Computed values

zinc-blende MgSe, +3% (110) biaxial strain by PBEsol => energy relative to the unstrained cell 11.04 meV/atom, mean in-plane stress, positive in tension 2.289 GPa
KLa2NbO6 (C2/m), -1.5% (010) biaxial strain by PBEsol => energy relative to the unstrained cell 4.590 meV/atom, mean in-plane stress, positive in tension -3.266 GPa
orthorhombic perovskite BaO3Ti, under +3.38% shear between [100] and [001] by rigid-ion Morse (force field) (remark: doubtful) => energy relative to the unstrained cell 5.970 meV/atom, shear stress 4.414 GPa
GeBi2Te4 (R-3m), -3.6% uniaxial strain along [1-100], other dimensions held by GFN1-xTB (tight binding) => energy relative to the unstrained cell 13.89 meV/atom, uniaxial stress, positive in tension -4.663 GPa
InN6Y5 (P2/m), +2.4% (010) biaxial strain by PBEsol => energy relative to the unstrained cell 17.39 meV/atom, mean in-plane stress, positive in tension 7.995 GPa
2H-CSi (P6_3mc), under +3% shear between [1-100] and [11-20] by PBEsol => energy relative to the unstrained cell 5.698 meV/atom, shear stress 5.883 GPa
roquesite (CuInS2), +3% (001) biaxial strain by SOGGA => energy relative to the unstrained cell 7.473 meV/atom, mean in-plane stress, positive in tension 1.967 GPa
pyrochlore Lu2Ti2O7 (Fd-3m), -1% uniaxial strain along [001] by PBEsol => energy relative to the unstrained cell 1.062 meV/atom, uniaxial stress, positive in tension -3.022 GPa